Calculated properties

compound & case & method & remark & result \\
\hline
NH2/NH-terminated β-Si3N4(0001) (6.0 NH2/nm², 6.0 NH/nm²) & etch step (*N)2(*NH)TiF + HF(g) + H2O(g) → (*N)2TiF2···*NH2 + H2O(g) (HF adding across the Ti-N back bond (to *NH), with H2O as the proton's relay; Ti in place of the reacting Si atom), simulation cell of 1.50 nm² & transition-state theory on HSE06-D3(BJ)//r2SCAN+rVV10 with a CCSD(T) cluster correction & r2SCAN+rVV10 missed its lab check on barriers; a lower path may exist & log10 of the rate constant in s⁻¹ for reaction from the adsorbed state at 25 °C -5.6; log10 of the rate constant in s⁻¹ for reaction from the adsorbed state at 250 °C 2.4; log10 of the rate constant in s⁻¹ for reaction from the adsorbed state at 600 °C 6.7 \\
(101)-oriented alpha-cristobalite SiO2 with a silanol number of 4.9 OH/nm2 (all single silanols) & reaction In-O-H* + InMe3 → In-O-InMe2* + CH4 (next cycle's ligand exchange; following O-H* + InMe3 → O-InMe2* + CH4 and then O-InMe2* + H2O → O-InMe(OH)* + CH4 and then O-InMe(OH)* + H2O → O-In(OH)2* + CH4; the grafted In is bonded to one O and one OH of the surface), in-plane supercell area of 1.63 nm² & transition-state theory on HSE06-D3(BJ)//r2SCAN+rVV10 & r2SCAN+rVV10 missed its lab check on barriers; the reference surface relaxed to a lower form; the starting fragment isn't quite the equation's & log10 of the rate constant (s⁻¹) for reaction from the adsorbed state at 300 °C 5.8; log10 of the rate constant (s⁻¹) for reaction from the adsorbed state at 400 °C 6.7 \\